Task: estimate the r2SCAN on HSE06 geometries result for an Ir atom occupying an In lattice site in bixbyite In2O3 (charge +3, spin 3/2, on the In site with 6 O at a mean 2.18 Å, about S6 symmetry, nucleus: In with 6 O at 2.09 to 2.38 Å, 3.4 Å from the atom with the most spin, mean of 6 alike) (remark: the isotropic part lacks core polarization).
Answer: isotropic part of the ¹¹⁵In hyperfine interaction 6.99 MHz and b(¹¹⁵In) (A∥ = a + 2b) 2.74 MHz